Computed values

| crystal | space group | case | functional | formation energy [eV/atom] |
|---|---|---|---|---|
| Sc2Ni3Si | P63/mmc, #194 | - | r2SCAN meta-GGA | -0.73 |
| Tl3CdSbO5 | P-1, #2 | - | r2SCAN+rVV10 | -1.17 |
| Eu2CuAl4Ge2 | I4/mmm, #139 | - | r2SCAN meta-GGA | -0.50 |
| LiAgF5 | P4/n, #85 | - | r2SCAN meta-GGA | -1.63 |
| U2As | Pnma, #62 | - | r2SCAN meta-GGA | -0.50 |
| Li2RuTe2 | P-3m1, #164 | - | r2SCAN+rVV10 | -0.49 |
| Ba2InSbO6 | Fm-3m, #225 | - | r2SCAN meta-GGA | -2.41 |
| Cs5Au2Bi | C2/m, #12 | spin-unpolarized | DFT (PBE) | -0.32 |